{"formula": "GeMgO8Zn5", "sg": "Immm, no. 71", "xc": "DFT (PBEsol)", "direction-averaged hole mass mh (harmonic mean) [m_e]": 0.839, "G_VRH [GPa]": 66.73, "Young's modulus (Voigt–Reuss–Hill average) [GPa]": 175.9, "largest normal-mode wavenumber at the simulation cell's Brillouin-zone center [cm⁻¹]": 586.8, "E_mix (ref. Mg6GeO8 and Zn6GeO8, both Fm-3m) [meV per atom]": -1.613, "Poisson's ratio νH in the Hill approximation": 0.318}
{"formula": "AlS2SeTeTlZn", "sg": "P1, no. 1", "xc": "DFT (r2SCAN)", "direction-averaged hole mass mh (harmonic mean) [m_e]": 0.329, "largest normal-mode wavenumber at the simulation cell's Brillouin-zone center [cm⁻¹]": 424.8, "E_mix (ref. ZnTlAlSe3Te and ZnTlAlS3Te, both P1) [meV per atom]": -1.055}
{"formula": "KRbBi2S4", "sg": "C2", "xc": "DFT (PBEsol)", "direction-averaged hole mass mh (harmonic mean) [m_e]": 2.552, "G_VRH [GPa]": 10.09, "Young's modulus (Voigt–Reuss–Hill average) [GPa]": 25.34, "Poisson's ratio νH in the Hill approximation": 0.256, "isotropic aggregate VP [km s⁻¹]": 2.595}
{"formula": "Ba2Br2MgS2", "sg": "I4/mmm, no. 139", "xc": "DFT (PBEsol)", "direction-averaged hole mass mh (harmonic mean) [m_e]": 0.804, "G_VRH [GPa]": 18.97, "Young's modulus (Voigt–Reuss–Hill average) [GPa]": 49.14, "C11 [GPa]": 79.37, "C12 [GPa]": 24.06}
{"formula": "MgCd2Cl6", "sg": "C2/m", "xc": "TASK", "direction-averaged hole mass mh (harmonic mean) [m_e]": 1.880}
{"formula": "Au2F6Ti", "sg": "P-31m, no. 162", "xc": "MS2", "direction-averaged hole mass mh (harmonic mean) [m_e]": 2.307}
{"formula": "Mg2SeSiTe3", "sg": "Cm, no. 8", "xc": "DFT (PBEsol)", "direction-averaged hole mass mh (harmonic mean) [m_e]": 0.652, "G_VRH [GPa]": 9.04, "Young's modulus (Voigt–Reuss–Hill average) [GPa]": 24.05, "largest normal-mode wavenumber at the simulation cell's Brillouin-zone center [cm⁻¹]": 393.6, "E_mix (ref. Mg2SiSe4 and Mg2SiTe4, both I-42m) [meV per atom]": 5.972, "Poisson's ratio νH in the Hill approximation": 0.331}
{"formula": "Ba2MgB2S6", "sg": "C2/m", "xc": "TASK", "remark": "doubtful", "direction-averaged hole mass mh (harmonic mean) [m_e]": 0.839}